Computed values

Formula & Case & Theory & Remark & Valence band maximum below the vacuum level [eV] \\
\hline
SnSb$_2$Te$_4$ & free-standing 2D crystal, 2L, parallel, top-layer Te over bottom-layer Sb & LDA & - & 5.08 \\
HfSSe & free-standing 2D crystal, parallel-stacked bilayer, S on top of S & PBE+D3(BJ) & - & 5.70 \\
InGaTe$_2$ & free-standing 2D crystal, bilayer, one layer rotated by 180°, Te at the hollow site & PBE+D3(BJ) & doubtful & 4.99 \\
GaSe & free-standing 2D crystal & HSEsol & - & 6.43 \\
CdCl$_2$ & free-standing 2D crystal, double layer, interlayer rotation 180°, Cl over a subsurface Cl site & PBE+D3 & - & 8.01 \\
InGaSSe & free-standing 2D crystal, 2L, parallel, top-layer Se over bottom-layer S & r²SCAN & doubtful & 6.54 \\
PtSe$_2$ & free-standing 2D crystal & PW91 & - & 5.70 \\
PtS2 & sheet, two layers, parallel, S over S & rev-vdW-DF2 & - & 6.16 \\